DFT results

| Compound | Symmetry | Case | Method | Remark | Result | expt. |
|---|---|---|---|---|---|---|
| Nb2VCN2 | Pm | P substituting for C (site 1 of 2), 1 in 4 | r2SCAN | - | DOS within ~0.4 eV of EF 0.448 states/eV per atom | - |
| intermetallic Sr₂Au₃Ga | Pmm2 | neutral Au-on-Ga antisite, 24-atom cell | HSE12 | - | DOS within ~0.4 eV of EF 0.410 states/eV per atom | - |
| copper diphosphide (CuP₂) | P2₁/c | neutral native P interstitial, 24-atom cell, Cu-rich | LDA | - | formation energy E_f 3.00 eV | - |
| InGa₅Se₅S | Cm | neutral native Se interstitial, 36-atom cell, from the pure elements | rVV10 | - | formation energy E_f 2.07 eV | - |
| cubic perovskite SrFeO3 | Pm-3m | - | MVS | - | largest single-site spin moment (m_max) 3.450 μB | ordered moment 2.7 μB (cubic perovskite, for Fe, 77 K, stoichiometric, helical order) |
| cubic perovskite cesium strontium fluoride | - | Sc atom occupying a Sr lattice site, 1 in 8 | PBEsol | - | ΔE_sub 1.77 eV | - |
| CaZn3Ge2 | C2/m | (100) surface, 14.4 Å film | HSE06 | - | work function Φ 4.23 eV | - |
| MgAg6Al | P4/mmm | neutral Ag vacancy (site 1 of 2), 32-atom cell, from the pure elements | HSE06 | doubtful: it includes the strain energy of another functional's geometry | formation energy E_f 0.82 eV | - |